First-principles data

| Crystal | Space group | System | Functional | Remark | Substitution energy [eV] |
|---|---|---|---|---|---|
| AlTi2N | P63/mmc | substitutional Ga on the Al site (Ga_Al), substitution level 1/8 | PBEsol | - | -0.2 |
| L10 IrNb | - | substitutional Zr on the Nb site (Zr_Nb), substitution level 1/16 | PBEsol | - | -0.3 |
| ScZr5N6 | C2/m | Sn substituting for Zr (site 3 of 3), 1 in 15 | r²SCAN | - | 6.3 |
| GaTi3O | Cmcm | substitutional Mo on the Ti site (Mo_Ti) (site 2 of 2), substitution level 1/18 | OFR2 | doubtful: it includes the strain energy of another functional's geometry | 1.5 |
| InScMgS4 | Imma | substitutional As on the S site (As_S) (next to 1 In, 2 Mg and 1 Sc), substitution level 1/16 | PBEsol | doubtful | 2.7 |
| Sn2Ir | Fm-3m | substitutional As on the Sn site (As_Sn), substitution level 1/16 | SOGGA | doubtful: it includes the strain energy of another functional's geometry | 0.4 |
| H2CdO2 | Cm | Ga substituting for Cd, 1 in 6 | PBEsol | - | -0.5 |
| C11b PdTi2 | - | substitutional Ge on the Pd site (Ge_Pd), substitution level 1/9 | r²SCAN | - | 0.3 |
| HfPd9Zn2 | P4/mmm | Ga substituting for Zn, 1 in 4 | PET-OMat-S (machine-learned potential) | - | -0.7 |
| zinc metagermanate | Pnma | substitutional In on the Zn site (In_Zn), substitution level 1/8 | r²SCAN+D3(BJ)-ATM+SOC | doubtful | 1.5 |
| Sn5Te7 | P-3m1 | substitutional Bi on the Sn site (Bi_Sn) (site 2 of 3), substitution level 1/15 | HSE06 | doubtful: it includes the strain energy of another functional's geometry | 0.0 |
| chalcopyrite ZnGeAs2 | I-42d | W substituting for Zn, 1 in 8 | r²SCAN | - | 3.2 |
| BGO (bismuth germanate) | - | substitutional Si on the Bi site (Si_Bi), substitution level 1/8 | OFR2 | doubtful: it includes the strain energy of another functional's geometry | -0.4 |
| Sn4La10O3 | I4/mmm | substitutional Bi on the Sn site (Bi_Sn) (9-fold site), substitution level 1/8 | LDA | doubtful: it includes the strain energy of another functional's geometry | -0.4 |
| AlB2-type scandium diboride | - | substitutional O on the B site (O_B), substitution level 1/16 | MACE-MPA-0 (machine-learned potential) | - | -0.7 |
| Ti4VC2N3 | R3m | As substituting for N (site 3 of 3), 1 in 12 | PBEsol | - | 4.2 |